Computed values

Task: estimate the DFT-HSE06 result for Ga on Hf's site next to W on Hf's site in HfZrO4 (space group Pc) (polar orthorhombic phase, Hf and Zr in alternate (001) planes, charge -2, spin 3/2, about C1 symmetry, nucleus: O with 2 Zr at 2.11 to 2.23 Å, 1 W at 2.19 Å and 1 Hf at 2.26 Å, 2.19 Å from the atom with the most spin).
Answer: ¹⁷O hyperfine coupling (A_xx + A_yy + A_zz)/3 -3.67 MHz, axial component of the ¹⁷O hyperfine tensor, (A∥ − A_iso)/2 1.61 MHz, ¹⁷O quadrupole coupling constant -1.85 MHz, EFG asymmetry parameter η 0.65, local spin population from Voronoi analysis 0.080 electrons and s-projected spin magnetization within the atom's PAW sphere 0.001 electrons

Task: estimate the r²SCAN+rVV10 on r²SCAN geometries result for one impact of a neutral 50 eV Ar atom on α-quartz SiO₂(0001) with a geminal silanol coverage of 9.7 nm⁻² after HF addition at 5.6 nm⁻² (0° incidence, aim 0.1 Å from the highest Si atom, line of flight 0.63 Å from O at +3.1 Å and 0.63 Å from H at +2.6 Å relative to the top, T_slab = 0 K) (remark: not checked against measurements; a longer run might end differently; one trajectory, not a mean).
Answer: reaction energy for initial slab + free projectile → relaxed slab + outgoing species at rest 2.30 eV

Task: estimate the r²SCAN on HSE06 geometries result for copper at the hafnium position (Cu_Hf) in zircon-type HfSiO₄ (charge -2, spin 1/2, about C2v symmetry, nucleus: Si with 4 O at 1.61 to 1.64 Å, 3.58 Å from the atom with the most spin, mean of 2 alike).
Answer: local spin population from Voronoi analysis 0.002 electrons

Q: What does r²SCAN molecular dynamics give for the recoil ejection of Se from the surface of single-layer WSe₂ nanosheet (cell 1.51 nm², 0 K, highest Se in the slab (3 Se-W bonds to the surface) recoiling with 7.022 eV at 50° from the outward normal, azimuth random and open, single trajectory)?
A: The pull-back force on Se at 21.75 fs is 2.72 eV/Å, the pull-back force on Se at 52.2 fs is 0.87 eV/Å, the pull-back force on Se at 91.16 fs is 0.26 eV/Å, the pull-back force on Se at 127.16 fs is 0.17 eV/Å, the pull-back force on Se at 175.16 fs is 0.12 eV/Å and the pull-back force on Se at 217.16 fs is 0.15 eV/Å.

Task: estimate the RPBE on rescaled r²SCAN geometries result for brittle cleavage parallel to the (011̄2) crystallographic plane of hexagonal IrAl₃ (space group P6₃/mmc) (Na₃As-type crystal, split between atomic layers separated by 0.89 Å, exposing iridium and aluminum on each side) (remark: not checked against measurements; may be of another magnetic state).
Answer: Griffith work of fracture after relaxation in a 1×1 in-plane cell (both fracture surfaces together) 2.36 J m-2, rigid decohesion energy (sum over both surfaces, no relaxation) 2.98 J m-2 and peak cohesive stress in unrelaxed cleavage, approximated by the stress at r2SCAN's peak-stress opening 22.1 GPa

Q: What does RPBE give for W grain boundary diffusion along the Σ9 (221)[11̄0] symmetric tilt boundary in fcc Ir (remark: the same calculation in r2SCAN missed its lab check)?
A: The Q along [11̄0] (formation + migration) is 3.19 eV, the Q along [114̄] (formation + migration) is 3.28 eV, the minimum activation energy over directions, referenced to bulk diffusion is -1.39 eV and the E_a,gb(min) − E_a,bulk + ΔE_seg is -1.58 eV.

Task: estimate the DFT-r2SCAN result for an O atom (bonded to 2 Ga and 1 Zn; 2.32 Å from the defect) at an O vacancy holding one H (charge -1; as H on metal; the missing O was bonded to 1 Ga and 3 Zn; nearest metals Zn at 1.7 Å, Ga at 1.7 Å, Zn at 1.8 Å, Zn at 2.1 Å and Zn at 3.7 Å) in amorphous Ga-Zn-O with Ga:Zn = 1:1 (remark: such values missed their lab check; a learned potential made the glass; it may ionize in a larger cell; metals trap two of the electrons).
Answer: ¹⁷O quadrupole coupling constant (C_Q) 5.44 MHz and EFG asymmetry parameter η 0.17

Task: estimate the DFT-r2SCAN result for an O atom (bonded to 2 In and 1 Ga; to 3 In without the defect; 3.53 Å from the defect) at interstitial H (charge -1; as a hydroxyl; nearest metals Zn at 2.2 Å, In at 2.4 Å, In at 2.6 Å, In at 2.8 Å and Ga at 3.3 Å) in amorphous mixed oxide of indium, gallium and zinc in the atomic proportions 2:3:1 (remark: such values missed their lab check; a learned potential made the glass; metals trap two of the electrons, and in HSE06 such forms are almost never as stable as charge +1).
Answer: ¹⁷O quadrupole coupling constant (C_Q) 4.62 MHz and EFG asymmetry parameter η 0.66